Within HSE06 hybrid DFT, an O vacancy near the interface of monoclinic HfO2(001) on amorphous SiO2 (2.2 Å into the amorphous SiO2 from interface 1, total charge 0, reaction: among the atoms of Si-Si + NH3, a step that breaks Si-Si and N-H and forms Hf-O, Hf-N, Hf-O, Si-O and Si-H) (remark: one path at one site in one model; a more direct path may be much lower; not checked against measurements) is found to have an energy of the transition state with respect to the neutral site plus free NH3 of 0.68 eV.

a regular Si-Si bond near the interface of SiO2 on Si(001) (model 2) (1.9 Å into the Si from interface 1, total charge 0, reaction: Si-Si + NH3 → Si-NH2 + H-Si) was studied in HISS (remark: one path at one site in one model; an end point may not be fully relaxed; more than one step, with one saddle converged; not checked against measurements), where its energy of the transition state with respect to the neutral site plus free NH3 equals 2.25 eV.